Simulation summary

dried amorphous SiO2, with strained, exposed Si and 1.4 free OH per nm², C atom (in C5HF6O2; bonded to H and 2 C) of reacted hexafluoroacetylacetone (enol) (split into C5HF6O2 (on Si) and H (on O)), coverage 0.69 per nm² by r²SCAN on r²SCAN+rVV10 geometries (remark: one small patch, and a learned potential made the glass; the surface is metastable, as it has a lower form; other products may be lower) → ground-state partial charge on C from Bader analysis 0.15 e, final-state Bader charge of C, including the core-hole charge -1.21 e, core-hole-induced increase in the adsorbate's Bader electron count (overestimates CT) 0.08
hydroxylated monoclinic HfO2 (-111) facet with 2.3 terminal OH and 2.3 μ-OH groups per nm², C atom (bonded to 3 H and C; one of 4 alike) of intact adsorbed Si(OEt)4, coverage 0.76 per nm² by r²SCAN on r²SCAN+rVV10 geometries → ground-state partial charge on C from Bader analysis 0.08 e, final-state Bader charge of C, including the core-hole charge -1.11 e, core-hole-induced increase in the adsorbate's Bader electron count (overestimates CT) 0.10, spread of initial-state C 1s binding-energy shifts over like sites (maximum minus minimum) 0.19 eV
0.25 ML O(hcp)/Ru(0001)-(2×2), C atom (bonded to 3 H and C; one of 3 alike) of intact adsorbed NEt3, coverage 0.99 per nm² by r²SCAN on r²SCAN+rVV10 geometries → ground-state partial charge on C from Bader analysis 0.04 e, spread of initial-state C 1s binding-energy shifts over like sites (maximum minus minimum) 0.11 eV